Formula	Case	Method	Remark	Result
unsupported 6-cation-layer (010) slab cleaved from ferroelectric o-Hf0.5Zr0.5O2 (Pca21)	polar axis c, Hf and Zr in alternate planes, in-plane lattice relaxed, with areas as cut, bare	r2SCAN+rVV10	this method missed its lab check	cation interlayer relaxation Δd_1,2 vs. bulk (counted from the surface inward, top and bottom averaged) -3.5 %; cation interlayer relaxation Δd_2,3 vs. bulk (counted from the surface inward, top and bottom averaged) 0.2 %; cation interlayer relaxation Δd_3,4 vs. bulk (counted from the surface inward, top and bottom averaged) -0.8 %
antipolar Pbca HfO2 (010) slab in vacuum (8 cation layers)	clean slab, indexed to a 10.0 × 5.2 × 5.0 Å bulk cell	r2SCAN+rVV10	this method missed its lab check	cation interlayer relaxation Δd_1,2 vs. bulk (counted from the surface inward, top and bottom averaged) -4.2 %; cation interlayer relaxation Δd_2,3 vs. bulk (counted from the surface inward, top and bottom averaged) 0.6 %; cation interlayer relaxation Δd_3,4 vs. bulk (counted from the surface inward, top and bottom averaged) 0.2 %; cation interlayer relaxation Δd_4,5 vs. bulk (counted from the surface inward, top and bottom averaged) 0.0 %
unsupported 6-cation-layer (100) slab cleaved from ferroelectric o-ZrO2 (Pca21)	bare 2×1 slab, polar axis along c	r2SCAN+rVV10	this method missed its lab check	cation interlayer relaxation Δd_1,2 vs. bulk (counted from the surface inward, top and bottom averaged) 1.3 %; cation interlayer relaxation Δd_2,3 vs. bulk (counted from the surface inward, top and bottom averaged) 0.9 %; cation interlayer relaxation Δd_3,4 vs. bulk (counted from the surface inward, top and bottom averaged) 0.6 %